Computed values

PBE gives monoclinic YScInAlN4 (Pm) (remark: doubtful: it includes the strain energy of another functional's geometry) an energy of mixing from YSc2AlN4 and YIn2AlN4 in the R3m structure of 25.53 meV/atom. PET-OMat-S+D3(BJ) (machine-learned potential) gives an arsenic substitutional on selenium (As_{Se}) (next to 1 Bi and 2 Sb) in orthorhombic BiSbSe2I2 (Pmn21) (1 out of 8) a substitution energy of 1.1 eV. PBE gives a boron substitutional on silicon (B_{Si}) (site 5 of 6) in rhombohedral ordered Ge0.4Si0.6 (R3m) (doped with 16.7% boron) a lattice constant a of 3.818 Å, a lattice constant c of 47.31 Å, a mean distance from the doped site to its 4 nearest neighbours of 2.185 Å and a change in volume per atom of -7.842 %. r2SCAN predicts that orthorhombic SnGeSeS (Amm2) (remark: doubtful: it includes the strain energy of another functional's geometry) has an energy of formation of -0.2 eV per atom. LDA gives rhombohedral Hf4NbN5 (R-3m) a density of states within about 0.4 eV of the Fermi level of 0.312 states/eV per atom. PBE predicts that the neutral tin vacancy (V_{Sn}) (site 2 of 2) in orthorhombic ordered Sn0.75Ge0.25O2 (Immm) (24 atoms per supercell, pure elements as reference) has a defect formation energy of 11.3 eV. PBEsol gives a sulfur substitutional on nitrogen (S_{N}) (next to 3 In and 3 Sc) in trigonal YScInN3 (P-3m1) (1 out of 18) a lattice constant a of 3.345 Å, a lattice constant c of 16.11 Å, a mean distance from the doped site to its 6 nearest neighbours of 2.541 Å and a change in volume per atom of 2.741 %. PBE+D3(BJ) gives an arsenic substitutional on tellurium (As_{Te}) (site 8 of 8) in monoclinic WMo2SnTe8 (Pm) (1 out of 16) a substitution energy of 0.4 eV.